First-principles data

When monoclinic Sr₂Bi₂O₂Se₃ in C2/m (at 600 K) is calculated with DFT (r2SCAN), the median heat-carrier MFP is 4.0 nm, the median group velocity of heat-carrying phonons is 1.6 km/s and the median phonon lifetime (heat-carrying modes) is 2.6 ps.
When trigonal LaCrTeO₆ in P3̄1c (at 600 K) is calculated with r2SCAN+U, the median heat-carrier MFP is 11 nm, the median group velocity of heat-carrying phonons is 2.7 km/s and the median phonon lifetime (heat-carrying modes) is 4.4 ps.
We ran r2SCAN+U on VB2O4 in C2/c (at 600 K) and found that its median heat-carrier MFP is 30 nm, its median group velocity of heat-carrying phonons is 5.1 km/s and its median phonon lifetime (heat-carrying modes) is 5.0 ps.
When monoclinic Cu₂CdGeSeS₃ in Cm (at 300 K) is calculated with DFT (r2SCAN), the median heat-carrier MFP is 130 nm, the median group velocity of heat-carrying phonons is 2.3 km/s and the median phonon lifetime (heat-carrying modes) is 53 ps.
We ran DFT (r2SCAN) on pseudobrookite MgTi₂O₅ (at 600 K) and found that its median heat-carrier MFP is 25 nm, its median group velocity of heat-carrying phonons is 4.3 km/s and its median phonon lifetime (heat-carrying modes) is 4.5 ps.
We ran DFT (r2SCAN) on Ba4RhSbO8 in Cmmm (at 300 K) and found that its median heat-carrier MFP is 36 nm, its median group velocity of heat-carrying phonons is 2.6 km/s and its median phonon lifetime (heat-carrying modes) is 12 ps.
We ran DFT (r2SCAN) on Bi2Mg4O9 in P-3c1 (at 600 K) and found that its median heat-carrier MFP is 39 nm, its median group velocity of heat-carrying phonons is 3.2 km/s and its median phonon lifetime (heat-carrying modes) is 8.3 ps.
We ran r2SCAN+U on triclinic Ba₂Co(AsO₄)₂ in P1̄ (at 300 K) and found that its median heat-carrier MFP is 19 nm, its median group velocity of heat-carrying phonons is 2.2 km/s and its median phonon lifetime (heat-carrying modes) is 7.3 ps.
We ran DFT (r2SCAN) on CaMnGe in P4/nmm (at 300 K) and found that its median heat-carrier MFP is 22 nm, its median group velocity of heat-carrying phonons is 2.4 km/s and its median phonon lifetime (heat-carrying modes) is 9.9 ps.
When Nb2O5 in P21/m (at 600 K) is calculated with r2SCAN+rVV10, the median heat-carrier MFP is 5.5 nm, the median group velocity of heat-carrying phonons is 3.1 km/s and the median phonon lifetime (heat-carrying modes) is 1.9 ps.
We ran DFT (r2SCAN) on orthorhombic Sc₃BO₆ in Cmc2₁ (at 300 K) and found that its median heat-carrier MFP is 27 nm, its median group velocity of heat-carrying phonons is 4.3 km/s and its median phonon lifetime (heat-carrying modes) is 4.9 ps.
We ran r2SCAN+rVV10 on trigonal ordered CrSe₀.₅S₁.₅ in P3m1 (at 600 K) and found that its median heat-carrier MFP is 42 nm, its median group velocity of heat-carrying phonons is 3.3 km/s and its median phonon lifetime (heat-carrying modes) is 9.2 ps.
When tetragonal AgAlSiO₄ in I4̄ (at 300 K) is calculated with DFT (r2SCAN), the median heat-carrier MFP is 5.3 nm, the median group velocity of heat-carrying phonons is 2.6 km/s and the median phonon lifetime (heat-carrying modes) is 3.1 ps.
We ran DFT (r2SCAN) on monoclinic SrZrGeO₅ in C2/c (at 300 K) and found that its median heat-carrier MFP is 3.6 nm, its median group velocity of heat-carrying phonons is 2.7 km/s and its median phonon lifetime (heat-carrying modes) is 1.5 ps.
We ran r2SCAN+U on orthorhombic BaGd₂NiO₅ (barium gadolinium nickel oxide) in Immm (at 300 K) and found that its median heat-carrier MFP is 8.1 nm, its median group velocity of heat-carrying phonons is 2.4 km/s and its median phonon lifetime (heat-carrying modes) is 3.3 ps.
We ran r2SCAN+rVV10 on SrYAgTe2Se in Cmcm (at 300 K) and found that its median heat-carrier MFP is 22 nm, its median group velocity of heat-carrying phonons is 1.8 km/s and its median phonon lifetime (heat-carrying modes) is 11 ps.